First-principles data

Crystal	Symmetry	Theory	Calculated Eg,dir − Eg (G0W0, no excitonic effects) [eV]
Ca5Ge3O11	P-1	G0W0@r²SCAN	0.00
Ti3Sn7O20	Cmmm	G0W0@r²SCAN	0.00
SSe2TeZn4	I-42m	G0W0@r²SCAN	0.00
zircon-type LuO4V	-	G0W0@r²SCAN	0.00
Ge2SSe	P21/m	G0W0@r²SCAN	0.00
hafnium zirconium oxide HfZr3O8	P1	G0W0@r²SCAN	0.22
Ac2O3	P-3m1	G0W0@r²SCAN	0.26
lithium silver fluoride LiAgF2	R-3m	G0W0@r²SCAN	1.63
LuO4Y	Cm	G0W0@r²SCAN	0.16
Ga2GeO5	P-1	G0W0@r²SCAN	0.10
zirconium molybdenum oxide ZrMo2O8	P-3m1	G0W0@r²SCAN	0.05
bismuth zinc vanadium oxide BiZn2VO6	P-1	G0W0@r²SCAN	0.02